Simulation summary

Formula; System; Method; Result
BH2OC(CH3)(CHC(CH3)(O))* on Ru(10-15); -; rev-vdW-DF2; "shortest bond from adsorbate B to surface Ru 2.29 Å; shortest bond from adsorbate H to surface Ru 1.71 Å; shortest bond from adsorbate C to surface Ru 2.19 Å; shortest bond from adsorbate O to surface Ru 1.97 Å; longest B-H bond length within the adsorbate 1.41 Å; B-O bond length within the adsorbate 1.42 Å"
BF3 adsorbate on a clean RuAl(110) substrate; non-dissociative adsorption, θ = 1.00 nm⁻²; r²SCAN+rVV10; "shortest bond from adsorbate B to surface Ru 2.43 Å; shortest bond from adsorbate F to surface Ru 2.41 Å; shortest bond from adsorbate F to surface Al 2.10 Å; largest change in B-F bond length on adsorption 0.127 Å"